Computed values

At the DFT-PBEsol level, PbGe5 [P-4m2, No. 115] shows an E_form of 0.1 eV atom⁻¹.
At the optB86b-vdW level, BiSbSeTe2 [P2/m, No. 10] shows an E_form of -0.2 eV atom⁻¹.
According to SOGGA, Ta2NiAl3 [P63/mmc, No. 194] has an E_form of -0.5 eV atom⁻¹.
According to DFT-HSE06, Co4As3PSeS3 [R3, No. 146] has an E_form of -0.5 eV atom⁻¹.
At the DFT (LDA) level, TiZrSnSe6 [R3, No. 146] (remark: doubtful: it includes the strain energy of another functional's geometry) shows an E_form of -0.9 eV atom⁻¹.
According to DFT-PBEsol, TaNiGa [P-6m2, No. 187] has an E_form of -0.3 eV atom⁻¹.
At the DFT-r2SCAN level, MnFeNi4Cu2N2 [I4/mmm] (remark: not the ground state) shows an E_form of -0.1 eV atom⁻¹.
At the PET-OMAD-S (machine-learned potential) level, Mg3Hg2Se5 [R3m] shows an E_form of -0.8 eV atom⁻¹.
According to PBEsol+D3(BJ), ordered ZnS0.4Te0.6 [Imm2, No. 44] (remark: doubtful: it includes the strain energy of another functional's geometry) has an E_form of -0.5 eV atom⁻¹.
According to optB88-vdW, ordered ZrS1.5Se0.5 [Pm, No. 6] (remark: doubtful: it includes the strain energy of another functional's geometry) has an E_form of -1.7 eV atom⁻¹.
According to DFT-r2SCAN, LaHgHfP3 [P21/m, No. 11] has an E_form of -1.0 eV atom⁻¹.
According to DFT-HSE06, SrCaZr2O6 [Pmc21] has an E_form of -3.4 eV atom⁻¹.
According to r2SCAN-L, Mg4SnZnO6 [C2/m, No. 12] (remark: doubtful: it includes the strain energy of another functional's geometry) has an E_form of -2.2 eV atom⁻¹.
According to DFT-r2SCAN, K2HgBrCl3 [Cm] has an E_form of -1.6 eV atom⁻¹.
At the DFT-PBEsol level, TlSbF6 [C2/m] shows an E_form of -2.2 eV atom⁻¹.
According to DFT-r2SCAN, ordered AuBr0.5I0.5 [P42cm, No. 101] (remark: doubtful: it includes the strain energy of another functional's geometry) has an E_form of -0.2 eV atom⁻¹.